cubic NaCdAs [F-43m, #216]
functional: PBEsol
bulk modulus: 44 GPa

MgPt4Pd4 [I4/mmm]
functional: PBEsol
bulk modulus: 214 GPa

trigonal HfPd₂P₂ [P-3m1, #164]
functional: PET-MAD-S 1.6 (machine-learned potential)
bulk modulus: 150 GPa

SrNi2Ge [R-3m]
functional: PBEsol
bulk modulus: 80 GPa